Computed values

pristine Cu(111), H2O adsorbed on a full inhibitor layer of aniline (bound by aniline → C6H6N* + ½ H2; 5.4 per nm²), A = 1.48 nm² per cell; r2SCAN+rVV10 (remark: the reference surface relaxed to a lower form); minimum O(molecule)–Cu(surface) distance 2.04 Å; minimum O(molecule)–H(surface) distance 2.22 Å; net QTAIM (Bader) charge of the adsorbed species 0.00 e